First-principles data

crystal; system; method; remark; dissociation energy at 0 K [eV]
gas-phase bond cleavage in Nb(O)H₃⁻ yielding NbH₃ + O⁻; -; ωB97M-V//ωB97X-D3(BJ); "not checked against measurements; unsure, as CCSD(T) disagrees; a structure keeps a stray imaginary mode"; 7.92
gas-phase fragmentation of GeF(OH)⁺ to F⁺ and neutral Ge(OH); -; ωB97M-V//ωB97X-D3(BJ); not checked against measurements; 12.51
gas-phase dissociation InH(NMe2)⁺ → In(NMe2)⁺ + H; -; ωB97M-V//ωB97X-D3(BJ); not checked against measurements; 1.50
gas-phase dissociation GeMeBr2⁻ → GeMeBr + Br⁻; -; ωB97M-V//ωB97X-D3(BJ); not checked against measurements; 1.73
loss of NH₂⁺ from gaseous CoF₂(NH₂)⁺ to leave neutral CoF₂; -; ωB97M-V//ωB97X-D3(BJ); "not checked against measurements; a ground state's spin is unsure"; 2.51
Cl atom loss from gas-phase GeHF₂Cl⁻ to give GeHF₂⁻; -; ωB97M-V//ωB97X-D3(BJ); not checked against measurements; 2.45
gas-phase dissociation SiCl3(acac)⁻ → SiCl3⁻ + acac; acac: acetylacetonato; ωB97M-V//ωB97X-D3(BJ); not checked against measurements; 2.77
loss of NCO⁺ from gaseous WF₅(NCO)⁺ to leave neutral WF₅; -; ωB97M-V//ωB97X-D3(BJ); not checked against measurements; 3.97
the gas-phase dissociation SiOClBr⁺ → SiClBr⁺ + O; -; ωB97M-V//ωB97X-D3(BJ); not checked against measurements; 4.33
gas-phase dissociation Mo(NtBu)2H⁻ → Mo(NtBu)H + NtBu⁻; -; ωB97M-V//ωB97X-D3(BJ); "not checked against measurements; the double hybrid and the other functionals disagree; a ground state's spin is unsure"; 5.80
the gas-phase dissociation CF2CFCF2⁻ → CF2CFCF⁻ + F; parent molecule: pentafluoroallyl radical; ωB97M-V//ωB97X-D3(BJ); not checked against measurements; 4.27
gas-phase dissociation Mg(tBu)Cl⁺ → Mg(tBu)⁺ + Cl; -; ωB97M-V//ωB97X-D3(BJ); not checked against measurements; 3.35
Cl atom loss from gas-phase HfCl₃(OH)⁻ to give HfCl₂(OH)⁻; -; ωB97M-V//ωB97X-D3(BJ); not checked against measurements; 4.89
gas-phase dissociation LaH2(NH2)⁺ (rearranged) → LaH2 + NH2⁺; -; ωB97M-V//ωB97X-D3(BJ); not checked against measurements; 8.87
the gas-phase dissociation HfF3(NMe2)⁺ → HfF3⁺ + NMe2; -; ωB97M-V//ωB97X-D3(BJ); "not checked against measurements; a structure keeps a stray imaginary mode"; 3.59
the gas-phase dissociation BH2(NMe2)⁺ → BH2⁺ + NMe2; -; ωB97M-V//ωB97X-D3(BJ); not checked against measurements; 4.69
gas-phase dissociation La(vinyl)Cl2⁺ (rearranged) → LaCl2⁺ + C2H3; -; ωB97M-V//ωB97X-D3(BJ); not checked against measurements; 1.10
gas-phase dissociation MoCl3(PMe3)⁺ → MoCl3⁺ + PMe3; -; ωB97M-V//ωB97X-D3(BJ); not checked against measurements; 3.89
gas-phase fragmentation of VOBr⁺ to O⁺ and neutral VBr; -; ωB97M-V//ωB97X-D3(BJ); not checked against measurements; 11.24
gas-phase bond cleavage in WF₄Cl₂⁻ yielding WF₄Cl + Cl⁻; -; ωB97M-V//ωB97X-D3(BJ); not checked against measurements; 3.02
the gas-phase dissociation IrBr(CO)2⁺ → Ir(CO)2⁺ + Br; -; ωB97M-V//ωB97X-D3(BJ); "not checked against measurements; a ground state's spin is unsure"; 2.51
gas-phase fragmentation of OBr₂⁺ to Br⁺ and neutral BrO; -; ωB97M-V//ωB97X-D3(BJ); not checked against measurements; 2.83
gas-phase dissociation IrCp(CNMe)⁺ → IrCp⁺ + CNMe; CNMe: methyl isocyanide; ωB97M-V//ωB97X-D3(BJ); not checked against measurements; 3.22
reaction SiClBrI⁺(g) → SiClI⁺(g) + Br(g); -; ωB97M-V//ωB97X-D3(BJ); not checked against measurements; 3.69
gas-phase dissociation MoCp2(NH2)⁺ → MoCp(NH2)⁺ + Cp; -; ωB97M-V//ωB97X-D3(BJ); not checked against measurements; 4.34
loss of CO⁺ from gaseous RuCl₂(CO)⁺ to leave neutral RuCl₂; -; ωB97M-V//ωB97X-D3(BJ); "not checked against measurements; a ground state's spin is unsure"; 6.07
gas-phase dissociation SnH2(py)⁺ → SnH2⁺ (as loosely held pieces) + pyridine; py: pyridine; ωB97M-V//ωB97X-D3(BJ); not checked against measurements; 1.80
gas-phase dissociation Mo(NtBu)2Me2⁻ → Mo(NtBu)Me2⁻ + NtBu; -; ωB97M-V//ωB97X-D3(BJ); "not checked against measurements; a ground state's spin is unsure"; 5.07
loss of SiH₃⁺ from gaseous Si₃H₈⁺ to leave neutral Si₂H₅; -; ωB97M-V//ωB97X-D3(BJ); not checked against measurements; 2.08
Si + S⁻ dissociation channel of gas-phase SiS⁻; -; ωB97M-V//ωB97X-D3(BJ); not checked against measurements; 4.68
gas-phase dissociation CF3CH=CHF⁺ → CF3⁺ + CHF=CH; parent molecule: (E)-1,3,3,3-tetrafluoropropene; ωB97M-V//ωB97X-D3(BJ); not checked against measurements; 3.07
gas-phase dissociation CuCl(NCMe)⁺ → Cu(NCMe)⁺ + Cl; NCMe: acetonitrile; ωB97M-V//ωB97X-D3(BJ); "not checked against measurements; unsure, as CCSD(T) disagrees; the double hybrid and the other functionals disagree"; 1.81